Simulation summary

Crystal; Space group; Functional; Remark; Result
VAu2; Cmcm; BLYP; -; spin contribution to the V magnetic moment 2.14 μB
Ba2V4Te3O18; C2/c; r²SCANh; -; ΔH_f -2.3 eV/atom
CrCl2; Pnnm; rev-vdW-DF2; in its own antiferromagnetic order; net magnetic moment μ 0.0 μB/atom
BaSnS2; P21/c; BLYP; it relaxed far from the starting structure; ΔH_f -1.4 eV/atom